First-principles data

Task: estimate the rev-vdW-DF2//r²SCAN+rVV10 result for the reaction [C4H9S]* + MoO2Cl2 → Cl* + [C4H9S]MoO2Cl at a full inhibitor layer of butanethiol (bound by BuSH → C4H9S* + ½ H2; 5.6 per nm²) on clean TiN(100) (1.78 nm² cell) (remark: not checked against measurements; other bonds change too; the reference layer relaxed to a lower form).
Answer: E(separated products) − E(separated reactants) 1.39 eV